Simulation summary

formula  system  theory  remark  reaction energy for chemisorption from the gas, with reaction at the surface (negative = exothermic) [eV]
O2 adsorbed on α-cristobalite SiO2(101) with 2.4 OSiMe3 and 2.4 OH per nm²  coverage 0.61 per nm², reacted: CH3O2 (with CH3 from the surface, on Si)  rev-vdW-DF2//r²SCAN+rVV10  not checked against measurements; one of several forms of this termination; other products may be lower  -2.09
N2O on the fully Si–H terminated Si(110) surface  coverage 0.80 per nm², reacted: split into N2 (unbound) and O (on Si), 1 N-O bond opened  HSE06-D3//r²SCAN+rVV10  not checked against measurements; other products may be lower  -3.99